Computed values

(010)-oriented Ta$_2$Nb$_7$ surface in #12, 9.3 Å film / r2SCAN meta-GGA (remark: doubtful) / mean density of states in a window of roughly ±0.2 eV centred on E$_F$ 1.380 states/eV per atom
(100)-oriented YNi$_2$Sb$_2$ surface in #129, 4.4 Å film / DFT (PBEsol) / mean density of states in a window of roughly ±0.2 eV centred on E$_F$ 0.623 states/eV per atom
CaCo2Sb2 in I4/mmm / r2SCAN meta-GGA / mean density of states in a window of roughly ±0.2 eV centred on E$_F$ 0.468 states/eV per atom / spin polarisation in the vicinity of the Fermi level -3.27 % / maximum local spin moment 0.975 μ_B
(001)-oriented TaW$_2$Mo$_8$ surface in #12, 17.8 Å film / optPBE-vdW / mean density of states in a window of roughly ±0.2 eV centred on E$_F$ 0.667 states/eV per atom
(110)-oriented HfNbMn$_2$ surface in #225, 6.5 Å film / HSE06 hybrid DFT / mean density of states in a window of roughly ±0.2 eV centred on E$_F$ 0.650 states/eV per atom / spin polarisation in the vicinity of the Fermi level -38.68 % / maximum local spin moment 3.488 μ_B
TiNb5Mo6 in Immm, (001) surface, 6.8 Å film / DFT (PBEsol) / mean density of states in a window of roughly ±0.2 eV centred on E$_F$ 1.179 states/eV per atom
(10$\bar{1}$0)-oriented Ba$_2$Ag$_3$In$_6$ surface in #189, 14.9 Å film / r2SCAN meta-GGA / mean density of states in a window of roughly ±0.2 eV centred on E$_F$ 0.356 states/eV per atom
Sc2IrAl in P4/mmm, (110) surface, 11.6 Å film / BEEF-vdW / mean density of states in a window of roughly ±0.2 eV centred on E$_F$ 0.582 states/eV per atom